According to ωB97M-V/SMD//B3LYP-D4, the fourth transition state in the aqueous cleavage of the Si-O bond of Si(NH2)3-OSiH3 (a cluster model of silicon oxynitride) by H2F3⁻ (3 further explicit waters, etchant at 1 mol/L, associative path; at this point: Si-O breaks and H transfer) has a Wiberg bond index (WBI) for the Si-O bond to the departing group of 0.15, an intrinsic atomic orbital partial charge on the central silicon atom of 1.80 e and a leaving-oxygen IAO charge of -0.91 e.

According to ωB97M-V/SMD//B3LYP-D4, the second transition structure along the aqueous reaction pathway for water-induced Si–O scission in SiO2 modeled as a Si(OSiH3)(OH)2-OSiH3 cluster (1 further explicit water, in pure water, associative path; at this point: Si-O breaks) has a Wiberg bond index (WBI) for the Si-O bond to the departing group of 0.22, an intrinsic atomic orbital partial charge on the central silicon atom of 1.90 e and a leaving-oxygen IAO charge of -0.86 e.

At the ωB97M-V/SMD//B3LYP-D4 level, the sixth transition state in the aqueous cleavage of the Si-O bond of Si(NH2)(OH)2-OSiH3 (a cluster model of silicon oxynitride) by H3PO4 with H3O⁺ (3 further explicit waters, etchant at 1 mol/L, its parts already together, associative path; at this point: Si-O breaks) shows a Wiberg bond index (WBI) for the Si-O bond to the departing group of 0.17, an intrinsic atomic orbital partial charge on the central silicon atom of 1.91 e and a leaving-oxygen IAO charge of -0.86 e.

According to ωB97M-V/SMD//B3LYP-D4, intermediate 3 for the OH⁻-mediated scission of the Si–O bond in SiF3–OSiH3 (model cluster for SiO2) in water (6 further explicit waters, etchant at 1 mol/L, associative path; at this point: adduct) has a Wiberg bond index (WBI) for the Si-O bond to the departing group of 0.48, an intrinsic atomic orbital partial charge on the central silicon atom of 1.91 e and a leaving-oxygen IAO charge of -0.98 e.